DFT results

transition-state theory on HSE06-D3(BJ)//r²SCAN+rVV10 predicts that the etch step (*Si)SiF3 → *SiF + SiF2(g) (SiF2 leaving) on Si(111):H with one H per top Si (1.15 nm² cell) (remark: r2SCAN+rVV10 missed its lab check on barriers; the products lie above the transition state) has a log10 of the rate constant of the barrier-crossing step at 25 °C, with k in s⁻¹ of -24.9, a log10 of the rate constant of the barrier-crossing step at 250 °C, with k in s⁻¹ of -8.5 and a log10 of the rate constant of the barrier-crossing step at 600 °C, with k in s⁻¹ of 0.3.